DFT results

crystal, space group, case, functional, strain energy [meV/atom], average in-plane stress (σxx + σyy)/2 (tensile > 0) [GPa]
BaCaTi2O6, P4/mmm, +1.5% biaxial strain in the (110) plane, PBE, 5.428, 4.861
Al2 N1 P1, P3m1, "(0001) biaxial strain, ε = +2.4%", PBE, 11.62, 4.842